First-principles data

BaInGe in P3m1, #156; r2SCAN; near-Fermi-level density of states (DOS, window half-width ≈ 0.4 eV) 0.420 states/eV per atom
ordered Ta<sub>0.5</sub>Nb<sub>0.5</sub>Pt<sub>7</sub> in P4/mmm, #123, neutral missing Pt atom (site 1 of 5), 32 atoms per supercell, pure elements as reference; OFR2 (remark: doubtful: it includes the strain energy of another functional's geometry); formation energy E<sub>f</sub> 0.88 eV
Pd<sub>4</sub>Ge in Cmmm, #65; PBEsol; Debye temperature Θ<sub>D</sub> from the average sound velocity 305.0 K
Ta6TiC7 in R-3m; HSEsol; near-Fermi-level density of states (DOS, window half-width ≈ 0.4 eV) 0.252 states/eV per atom
ordered AlAs<sub>0.5</sub>Sb<sub>0.5</sub> in Cm, #8, substitutional P on the Sb site (site 2 of 3), substitution level 1/8; r2SCAN; near-Fermi-level density of states (DOS, window half-width ≈ 0.4 eV) 0.260 states/eV per atom
AgBiCr<sub>2</sub>O<sub>8</sub> in I-4, #82, substitutional vanadium on the Cr site (site 1 of 2), substitution level 1/8; PBEsol; substitution energy -0.54 eV
Mg<sub>2</sub>TiAu<sub>3</sub>(1 1 0) surface in P4/mmm, #123, 4.5 Å thick film; HSE06 (remark: doubtful: it includes the strain energy of another functional's geometry); surface energy γ 1.06 J/m2
In<sub>2</sub>SnGeTe<sub>4</sub> in P2/m, #10, neutral antisite Ge on the In sublattice (site 2 of 2), 32-atom supercell; BLYP; near-Fermi-level density of states (DOS, window half-width ≈ 0.4 eV) 0.394 states/eV per atom
AgSn<sub>4</sub>Sb<sub>5</sub>(1 1 0) surface in I4/mmm, #139, 12.0 Å thick film; r2SCAN; calculated bandgap energy 0.00 eV
Pd<sub>10</sub>ZnAg in C2/m, #12; PBEsol; formation enthalpy -0.11 eV/atom
Ga<sub>6</sub>PAs<sub>2</sub>Sb<sub>3</sub> in P3m1, #156, neutral O in an interstitial position, 48-atom supercell; B3PW91 (remark: doubtful); calculated electronic gap between occupied and empty levels 0.107 eV
SrMg<sub>2</sub>In<sub>6</sub> in Immm, #71, neutral missing Sr atom, 36-atom supercell; r²SCAN+D3(BJ); near-Fermi-level density of states (DOS, window half-width ≈ 0.4 eV) 0.345 states/eV per atom
Ti<sub>8</sub>V<sub>4</sub>Pd<sub>3</sub>Au in Cm, #8; PET-OMAD-S (machine-learned potential); transverse elastic wave velocity in the polycrystal 3.119 km s⁻¹; Debye temperature Θ<sub>D</sub> from the average sound velocity 421.3 K
Mg<sub>5</sub>Y in R32, #155, neutral missing Y atom, 24-atom supercell; r²SCAN-L; near-Fermi-level density of states (DOS, window half-width ≈ 0.4 eV) 0.605 states/eV per atom
Zr3ZnO in Cmcm; SevenNet-0 (machine-learned potential); mean atomic volume 16.6 A^3/atom
hafnium titanium tin sulfide (HfTiSnS6) in Cm, sheet, 2L; LDA (remark: doubtful); valence band maximum below the vacuum level 6.60 eV
Ca<sub>3</sub>BSbO<sub>3</sub> in P6<sub>3</sub>/mmc, #194, substitutional Cl on the O site, substitution level 1/18; HSE06 (remark: doubtful); total magnetization of the cell 0.500 μB; maximum local spin moment 0.009 μB
Pt<sub>4</sub>Ni<sub>5</sub>(1 0 0) surface in I4/mmm, #139, 15.6 Å thick film; PBEsol+DMFT; calculated bandgap energy 0.00 eV
CaNi2O5 in Pmmn, (100) surface, 5.4 Å film; vdW-DF2 (remark: doubtful: it includes the strain energy of another functional's geometry); surface energy γ 0.90 J/m2
In2Ga3Sb5 in I-4m2, (100) surface, 4.4 Å film; r²SCAN+rVV10; valence band maximum below the vacuum level 4.91 eV
Rb<sub>8</sub>SiGeO<sub>8</sub> in P1, #1; r2SCAN; conduction-band effective mass 0.42 m_e
Co6HfZrTiSi6 in Fmm2; PBEsol; near-Fermi-level density of states (DOS, window half-width ≈ 0.4 eV) 0.583 states/eV per atom; mixing enthalpy with respect to Fmmm Co<sub>6</sub>HfZr<sub>2</sub>Si<sub>6</sub> and Fmmm Co<sub>6</sub>HfTi<sub>2</sub>Si<sub>6</sub> 1.799 meV atom⁻¹
SrSnGeO<sub>5</sub> in C2/c, #15, substitutional Bi on the Ge site, substitution level 1/4; PET-OMat-S (machine-learned potential); substitution energy 3.70 eV
Hf4ZrSSe9 in Cm; r²SCAN+D3(BJ) (remark: doubtful); conduction-band effective mass 0.53 m_e
W2TiMoSe8 in Pmm2, neutral Se vacancy (next to 2 Ti and 1 W), 24-atom cell, from the pure elements; rVV10; formation energy E<sub>f</sub> 1.85 eV
Zn2GaPN4 in I-4, (100) surface, 11.1 Å film; vdW-DF2; EA 5.91 eV
Au<sub>6</sub>Cu<sub>5</sub>In, (001)-cut slab, parent-cubic {110} orientation, thickness of about 13 Å, with replacement of the outermost gold by platinum; PBEsol; near-Fermi-level density of states (DOS, window half-width ≈ 0.2 eV) 0.355 states/eV per atom
Ti<sub>3</sub>Cu<sub>4</sub>Ge<sub>2</sub>(10-10) surface in P-62m, #189, 10.6 Å thick film; r2SCAN; E<sub>vac</sub> − E<sub>F</sub> 3.68 eV
Pt<sub>2</sub>Ni<sub>3</sub>Al<sub>5</sub>(1 0 1) surface in P4/mmm, #123, 5.8 Å thick film; HSE06 (remark: doubtful: it includes the strain energy of another functional's geometry); surface energy γ 2.06 J/m2
Li<sub>3</sub>TaO<sub>4</sub> in I-43m, #217, neutral missing O atom (next to 3 Li and 3 Ta), 32 atoms per supercell, pure elements as reference; SevenNet-l3i5 (machine-learned potential); formation energy E<sub>f</sub> 6.25 eV
NbO in Pm-3m, P substituting for O, 16.7% P; revTPSS; near-Fermi-level density of states (DOS, window half-width ≈ 0.4 eV) 0.382 states/eV per atom
AuGaSe<sub>2</sub>(1 0 0) surface in Pna2<sub>1</sub>, #33, 10.1 Å thick film; r2SCAN (remark: doubtful: this method may have relaxed the cell to another structure than the given one); calculated bandgap energy 0.97 eV